{"compound": "SnBiSbTe4", "system": "sheet, two layers, turned 180°, Te over a deeper Te", "method": "PW91", "calculated smallest direct gap [eV]": 0.543}
{"compound": "Pb2GeSi", "space_group": "P-4m2", "method": "PBEsol", "density [g/cm³]": 7.029, "mean distance to the nearest neighbour [Å]": 2.695, "lattice constant a [Å]": 4.414, "lattice constant c [Å]": 6.244, "mean distance from Pb to its 4 nearest neighbours [Å]": 2.704}